DFT results

Ni2Si in Pnma, V migration by the vacancy mechanism, on Ni's site, paired with a vacancy of Ni, axes b < a < c / PBEsol on r2SCAN geometries (remark: not checked against measurements; activation energies built on it missed their lab check) / migration barrier (along [010]): 1.60 eV / upper bound on the migration barrier (in all three dimensions): 1.91 eV / top of the highest hop in which the guest moves (above the lowest guest-vacancy pair): 1.32 eV
H-decorated As vacancy near the Al₂O₃ interface on the As-terminated In₀.₅Ga₀.₅As(001) surface, interface 1 (Al₂O₃ on the upper As-terminated In₀.₅Ga₀.₅As(001) face), 1.1 Å into the In₀.₅Ga₀.₅As / HISS (remark: one site in one model; one charge is only metastable; its depth differs with its charge; the same calculation in HSE06 missed its lab check) / transition level above valence band of In0.5Ga0.5As (+2/0): 0.97 eV / transition level above valence band of In0.5Ga0.5As (+1/0): 0.99 eV